DFT results

* the gas-phase dissociative ionization e⁻ + NEtMe2 → NMe2 + C2H5⁺ + 2 e⁻, parent molecule: ethyldimethylamine: CCSD(T)//ωB97X-D3(BJ) thermochemical threshold energy at 0 K 11.40 eV
* the gas-phase dissociative ionization e⁻ + InH3(OH2) → InH3 + H2O⁺ + 2 e⁻: CCSD(T)//ωB97X-D3(BJ) (remark: not checked against measurements) thermochemical threshold energy at 0 K 12.97 eV
* electron-attachment-induced fragmentation of vapor-phase SiFClBr into SiFBr⁻ and neutral Cl: B2GP-PLYP-D3(BJ)//ωB97X-D3(BJ) (remark: not checked against measurements) thermochemical threshold energy at 0 K 1.86 eV
* the gas-phase dissociative ionization e⁻ + RuH(CO)3 → Ru(CO)3 + H⁺ + 2 e⁻: PBE0-D3(BJ)//ωB97X-D3(BJ) (remark: not checked against measurements) thermochemical threshold energy at 0 K 16.22 eV
* the gas-phase dissociative electron attachment e⁻ + IrCp(OH2) → IrCp⁻ + H2O: ωB97M-V//ωB97X-D3(BJ) (remark: not checked against measurements; a ground state's spin is unsure) thermochemical threshold energy at 0 K -0.18 eV
* gas-phase reaction e + SnH2(SiH3) → SnH(SiH3) + H⁺ + 2e: ωB97M-V//ωB97X-D3(BJ) (remark: not checked against measurements) thermochemical threshold energy at 0 K 15.60 eV
* electron-induced heterolysis Pt(PF3)4 → Pt(PF3)3⁺ + PF3⁻ in the gas phase: PBE0-D3(BJ)//ωB97X-D3(BJ) (remark: not checked against measurements) thermochemical threshold energy at 0 K 9.90 eV
* the gas-phase dissociative electron attachment e⁻ + WBr5 → WBr4 + Br⁻: r2SCAN-D4//ωB97X-D3(BJ) (remark: not checked against measurements) thermochemical threshold energy at 0 K -1.14 eV
* neutral loss of NH3 on electron ionization of gaseous LaCl3(NH3) (products: LaCl3⁺ + NH3 + 2 e⁻): r2SCAN-D4//ωB97X-D3(BJ) (remark: not checked against measurements) thermochemical threshold energy at 0 K 11.07 eV
* dissociative electron ionisation of an isolated MgH molecule into Mg⁺, neutral H and 2 outgoing electrons: PBE0-D3(BJ)//ωB97X-D3(BJ) (remark: not checked against measurements) thermochemical threshold energy at 0 K 8.88 eV
* the gas-phase ion-pair formation e⁻ + InH2(NMe2) → InH2⁺ + NMe2⁻ + e⁻: r2SCAN-D4//ωB97X-D3(BJ) (remark: not checked against measurements) thermochemical threshold energy at 0 K 8.86 eV
* the gas-phase dissociative electron attachment e⁻ + AlMe2(OPh) → AlMe(OPh)⁻ + CH3: PBE0-D3(BJ)//ωB97X-D3(BJ) (remark: not checked against measurements) thermochemical threshold energy at 0 K 2.05 eV
* the gas-phase dissociative electron attachment e⁻ + NI2 → NI + I⁻: ωB97M-V//ωB97X-D3(BJ) (remark: not checked against measurements) thermochemical threshold energy at 0 K -1.75 eV
* gas-phase dissociative electron attachment e⁻ + IrCp(CO) → Ir(CO)⁻ + Cp: r2SCAN-D4//ωB97X-D3(BJ) (remark: not checked against measurements; a ground state's spin is unsure) thermochemical threshold energy at 0 K 1.94 eV
* gas-phase dissociative ionization e⁻ + MoCl2(OMe) → MoCl2 + OCH3⁺ (rearranged) + 2 e⁻: PBE0-D3(BJ)//ωB97X-D3(BJ) (remark: not checked against measurements) thermochemical threshold energy at 0 K 11.08 eV
* gas-phase reaction e + MoH3 → MoH2 + H⁺ + 2e: CCSD(T)//ωB97X-D3(BJ) (remark: not checked against measurements) thermochemical threshold energy at 0 K 16.02 eV
* gas-phase dissociative electron attachment e⁻ + Zr(CF3)(OMe)3 → Zr(CF3)(OMe)2 + OCH3⁻: r2SCAN-D4//ωB97X-D3(BJ) (remark: not checked against measurements) thermochemical threshold energy at 0 K 3.30 eV
* gas-phase ion-pair formation e⁻ + nHexNH2 → CH3CH2CH2CH2CH2CH2NH⁺ (rearranged) + H⁻ + e⁻, parent molecule: hexylamine: r2SCAN-D4//ωB97X-D3(BJ) (remark: not checked against measurements) thermochemical threshold energy at 0 K 8.55 eV
* formation of the HfF(NH3)⁺/F⁻ ion pair in electron collisions with free HfF2(NH3) molecules: CCSD(T)//ωB97X-D3(BJ) (remark: not checked against measurements; the spin-orbit correction may lower a closed shell slightly too much) thermochemical threshold energy at 0 K 9.43 eV
* the gas-phase dissociative ionization e⁻ + Ru(CO)3(PH3) → Ru(CO)3⁺ + PH3 + 2 e⁻: r2SCAN-D4//ωB97X-D3(BJ) (remark: not checked against measurements) thermochemical threshold energy at 0 K 9.29 eV
* the gas-phase dissociative electron attachment e⁻ + Ni(CO)3(OH2) → Ni(CO)2(OH2)⁻ (as loosely held pieces) + CO: B2GP-PLYP-D3(BJ)//ωB97X-D3(BJ) (remark: not checked against measurements; the double hybrid and the other functionals disagree; spin-contaminated) thermochemical threshold energy at 0 K 3.05 eV
* the gas-phase dissociative ionization e⁻ + ReO2Br → ReOBr⁺ + O + 2 e⁻: PBE0-D3(BJ)//ωB97X-D3(BJ) (remark: not checked against measurements) thermochemical threshold energy at 0 K 15.35 eV
* the gas-phase dissociative electron attachment e⁻ + ZrCp2Cl2 → ZrCp2Cl⁻ + Cl: r2SCAN-D4//ωB97X-D3(BJ) (remark: not checked against measurements; a ground state's spin is unsure) thermochemical threshold energy at 0 K 3.89 eV
* gas-phase dissociative electron attachment e⁻ + MeNH2 → NHMe⁻ + H, parent molecule: methylamine: r2SCAN-D4//ωB97X-D3(BJ) (remark: not checked against measurements) thermochemical threshold energy at 0 K 3.72 eV
* gas-phase ion-pair formation e⁻ + Co(EtCp)2 → Co(EtCp)⁺ + EtCp⁻ + e⁻: ωB97M-V//ωB97X-D3(BJ) (remark: not checked against measurements) thermochemical threshold energy at 0 K 8.48 eV
* gas-phase dissociative ionization e⁻ + Ti(OEt)2 → Ti(OEt) + OEt⁺ (rearranged) + 2 e⁻: B2GP-PLYP-D3(BJ)//ωB97X-D3(BJ) (remark: not checked against measurements; a ground state's spin is unsure) thermochemical threshold energy at 0 K 11.40 eV
* the gas-phase dissociative electron attachment e⁻ + BMe(OH)2 → BMe(OH)⁻ + OH: B2GP-PLYP-D3(BJ)//ωB97X-D3(BJ) (remark: not checked against measurements) thermochemical threshold energy at 0 K 6.19 eV
* electron-attachment-induced fragmentation of vapor-phase OsBr2 into OsBr⁻ and neutral Br: ωB97M-V//ωB97X-D3(BJ) (remark: not checked against measurements; includes a large, rough spin-orbit shift) thermochemical threshold energy at 0 K 1.78 eV
* the gas-phase dissociative ionization e⁻ + H2CS → HCS⁺ + H + 2 e⁻: r2SCAN-D4//ωB97X-D3(BJ) (remark: not checked against measurements) thermochemical threshold energy at 0 K 11.57 eV
* gas-phase dissociative ionization e⁻ + SiH2MeCl → SiHMeCl + H⁺ + 2 e⁻: PBE0-D3(BJ)//ωB97X-D3(BJ) (remark: not checked against measurements) thermochemical threshold energy at 0 K 17.36 eV
* electron-induced heterolysis Si(SiCl3)Cl2 → SiCl2⁺ + SiCl3⁻ in the gas phase: ωB97M-V//ωB97X-D3(BJ) (remark: not checked against measurements) thermochemical threshold energy at 0 K 8.01 eV
* gas-phase dissociative ionization e⁻ + HfEt(NMe2)2 → Hf(NMe2)2⁺ + C2H5 + 2 e⁻: B2GP-PLYP-D3(BJ)//ωB97X-D3(BJ) (remark: not checked against measurements) thermochemical threshold energy at 0 K 8.40 eV